{"compound": "interstitial hydrogen near the interface between SiO₂ and Si(111)", "system": "2.0 Å into the amorphous SiO2 from interface 1, bonded to 1 O at charge +1, bonded to 1 Si at charge -1", "method": "TASK", "remark": "one site in one model; its rebonding leaves an atom further out short of a bond; the defect moves or rebonds away from this site; its depth differs with its charge; the same calculation in HSE06 missed its lab check", "effective correlation energy U (charge 0) [eV]": 1.67}
{"compound": "interstitial O near the interface of amorphous HfO2 on monolayer MoS2", "system": "0.1 Å into the monolayer MoS2 from interface 1, bonded to 1 S at charge 0, bonded to 1 H + 1 Hf at charge -2", "method": "r²SCAN+rVV10", "remark": "one site in one model; the defect moves or rebonds away from this site; the same calculation in HSE06 missed its lab check", "effective correlation energy U (charge -1) [eV]": -1.13}
{"compound": "N substituting for O near the a-Al₂O₃/a-In₃GaZn₂O₈ interface", "system": "0.1 Å into the amorphous In3GaZn2O8 from interface 1, at a site bonded to 1 Al + 1 Ga + 1 In", "method": "r2SCAN", "remark": "one site in one model; includes a wider rearrangement of the stack; not converged with the cell's size; its depth differs with its charge; the same calculation in HSE06 missed its lab check", "effective correlation energy U (charge +1) [eV]": -0.88}
{"compound": "H interstitial near the interface of fully strained Al₀.₅Ga₀.₅N on GaN(0001)", "system": "5.1 Å into the GaN from interface 2, the N face, (000-1), of GaN against Al0.5Ga0.5N, bonded to 1 N at charge +1, bonded to 3 Ga at charge -1", "method": "HSE06", "remark": "one site in one model; its depth differs with its charge; this method missed its lab check", "effective correlation energy U (charge 0) [eV]": -1.82}
{"compound": "near-interface V_N, SiO₂ on the polar faces of Al₀.₂₅Ga₀.₇₅N", "system": "3.9 Å into the Al0.25Ga0.75N from interface 1, the metal face, (0001), of Al0.25Ga0.75N against SiO2, at a site bonded to 2 Al + 2 Ga", "method": "TASK", "remark": "one site in one model; includes a wider rearrangement of the stack; not converged with the cell's size; an unsure charge correction; the same calculation in HSE06 missed its lab check", "effective correlation energy U (charge +2) [eV]": -0.18}
{"compound": "interstitial O near the interface in model 2 of a-SiO₂ on a-InGaZnO₄", "system": "1.1 Å into the amorphous SiO2 from interface 2, bonded to 1 In + 1 O at charge +1, bonded to 3 In at charge -2", "method": "HSE06", "remark": "one site in one model; includes a wider rearrangement of the stack; the defect moves or rebonds away from this site; not converged with the cell's size; its depth differs with its charge; this method missed its lab check", "effective correlation energy U (charge 0) [eV]": 1.14}